Sc2Hf7N10 in P-1, No. 2, He in an interstitial position (He_i)
functional: r2SCAN
remark: in a cell of 19 atoms
binding energy E_b of one inserted He atom: -0.71 eV
relaxation volume Ω_rel of an interstitial helium atom: 1.6 Å³

Nb3WOs in R-3m, No. 166, (10-10) surface plane
functional: r2SCAN
electron work function: 3.94 eV